First-principles data

| formula | symmetry | system | functional | remark | result |
|---|---|---|---|---|---|
| Pd4Pt2Ge3 | Amm2 | - | r²SCAN | - | DOS near EF (about ±0.4 eV) 0.225 states/eV per atom; Voigt–Reuss–Hill shear modulus 47.32 GPa; aggregate Young's modulus Y (VRH) 130.5 GPa; Voigt-Reuss-Hill Poisson ratio ν_VRH 0.379; polycrystalline longitudinal elastic wave velocity vl 4.412 km/s; transverse sound velocity vt of the polycrystalline aggregate 1.945 km/s |
| ScGeSbSe4 | R3m | - | r²SCAN+rVV10 | - | DOS near EF (about ±0.4 eV) 0.111 states/eV per atom |
| Pt5InGe | P4/mmm, tetragonal | - | SOGGA | - | DOS near EF (about ±0.4 eV) 0.482 states/eV per atom |
| W3Mo3RuIr | R3, rhombohedral | neutral Ru-on-Ir antisite (RuIr), 32 atoms per supercell | r²SCAN+SOC | - | DOS near EF (about ±0.4 eV) 0.946 states/eV per atom |
| Ti3Mo2Si3 | Amm2, orthorhombic | substitutional Sn impurity at the Si site (SnSi) (site 4 of 4), 16.7% Sn substitution | optB86b-vdW | - | DOS near EF (about ±0.4 eV) 0.747 states/eV per atom |
| AuAg | P-3m1, trigonal | - | r²SCAN | doubtful | DOS near EF (about ±0.4 eV) 0.322 states/eV per atom |
| NbWO4 | I41md, tetragonal | neutral Nb vacancy (VNb), 36 atoms per supercell | r²SCAN | - | DOS near EF (about ±0.4 eV) 0.306 states/eV per atom |
| ZrNbTi6Si8 | P2/m, monoclinic | neutral Ti vacancy (VTi) (site 4 of 4), 32 atoms per supercell | TM | - | DOS near EF (about ±0.4 eV) 0.606 states/eV per atom |
| Sr2Ag4ZnSn3 | P-4m2, tetragonal | neutral Ag vacancy (VAg) (site 3 of 3), 30 atoms per supercell | HSE | - | DOS near EF (about ±0.4 eV) 0.384 states/eV per atom |
| rhombohedral elemental bismuth | R-3m, rhombohedral | As substitutional (AsBi), site fraction 1/32 | r²SCAN | doubtful | DOS near EF (about ±0.4 eV) 0.137 states/eV per atom |
| Hf5ZrSn2Ge | Amm2 | - | r²SCAN | - | DOS near EF (about ±0.4 eV) 0.422 states/eV per atom |
| Cu2STe | P4mm, tetragonal | - | PBEsol+D3(BJ) | - | DOS near EF (about ±0.4 eV) 0.600 states/eV per atom |
| Ti2Ni2Ga | P4/mbm, tetragonal | neutral Ga-on-Ti antisite (GaTi), 30 atoms per supercell | rMS-RPBEl | - | DOS near EF (about ±0.4 eV) 0.626 states/eV per atom |
| SrCa2Ga2 | P4/mbm, tetragonal | - | WC | doubtful | DOS near EF (about ±0.4 eV) 0.772 states/eV per atom |
| CaYPt4Sn2 | P-6m2 | Ag substituting for Pt (next to 3 Ca, 4 Pt, 3 Sn and 1 Y), 1 in 16 | HSE | - | DOS near EF (about ±0.4 eV) 0.387 states/eV per atom |
| Hf2Ti3CN4 | I4mm | O substituting for N (site 2 of 4), 1 in 20 | r²SCAN+D3(BJ) | - | DOS near EF (about ±0.4 eV) 0.359 states/eV per atom |